formula  space group  theory  result
Ho2ZnS4  Pnma, no. 62  r2SCAN  √⟨u_a²⟩ of S at 298 K 0.097 Å; square root of the b-axis mean-square displacement of S at 298 K 0.097 Å; square root of the c-axis mean-square displacement (MSD) of S at 298 K 0.094 Å
BaMo2O2(P2O7)2  P21/c, no. 14  r2SCAN+U  √⟨u_a²⟩ of P at 298 K 0.073 Å; square root of the b-axis mean-square displacement of P at 298 K 0.075 Å; square root of the c-axis mean-square displacement (MSD) of P at 298 K 0.079 Å; √⟨u_a²⟩ of O at 298 K 0.114 Å; square root of the b-axis mean-square displacement of O at 298 K 0.112 Å; square root of the c-axis mean-square displacement (MSD) of O at 298 K 0.112 Å
BaIn(BO3)F2  P63/m  r2SCAN  square root of the c-axis mean-square displacement (MSD) of Ba at 298 K 0.098 Å; √⟨u_⊥c²⟩ of Ba at 298 K 0.106 Å; square root of the c-axis mean-square displacement (MSD) of In at 298 K 0.086 Å; √⟨u_⊥c²⟩ of In at 298 K 0.093 Å; square root of the c-axis mean-square displacement (MSD) of B at 298 K 0.107 Å; √⟨u_⊥c²⟩ of B at 298 K 0.081 Å
Pb3(IO3)2Cl4  C2/c, no. 15  r2SCAN  √⟨u_a²⟩ of Pb at 298 K 0.140 Å; square root of the b-axis mean-square displacement of Pb at 298 K 0.137 Å; square root of the c-axis mean-square displacement (MSD) of Pb at 298 K 0.162 Å; √⟨u_a²⟩ of I at 298 K 0.108 Å; square root of the b-axis mean-square displacement of I at 298 K 0.108 Å; square root of the c-axis mean-square displacement (MSD) of I at 298 K 0.110 Å
LaRu3B2  P6/mmm, no. 191  r2SCAN  square root of the c-axis mean-square displacement (MSD) of La at 298 K 0.068 Å; √⟨u_⊥c²⟩ of La at 298 K 0.126 Å; square root of the c-axis mean-square displacement (MSD) of Ru at 298 K 0.068 Å; √⟨u_⊥c²⟩ of Ru at 298 K 0.063 Å; square root of the c-axis mean-square displacement (MSD) of B at 298 K 0.068 Å; √⟨u_⊥c²⟩ of B at 298 K 0.079 Å
Hf7ZrO16  P1, no. 1  r2SCAN  √⟨u_a²⟩ of O at 298 K 0.069 Å; square root of the b-axis mean-square displacement of O at 298 K 0.069 Å; square root of the c-axis mean-square displacement (MSD) of O at 298 K 0.067 Å
LuY3O6  C2, no. 5  r2SCAN  √⟨u_a²⟩ of Lu at 298 K 0.061 Å; square root of the b-axis mean-square displacement of Lu at 298 K 0.061 Å; square root of the c-axis mean-square displacement (MSD) of Lu at 298 K 0.061 Å; √⟨u_a²⟩ of Y at 298 K 0.063 Å; square root of the b-axis mean-square displacement of Y at 298 K 0.063 Å; square root of the c-axis mean-square displacement (MSD) of Y at 298 K 0.063 Å
ZnCrO4  Cmcm  r2SCAN  √⟨u_a²⟩ of O at 298 K 0.093 Å; square root of the b-axis mean-square displacement of O at 298 K 0.097 Å; square root of the c-axis mean-square displacement (MSD) of O at 298 K 0.098 Å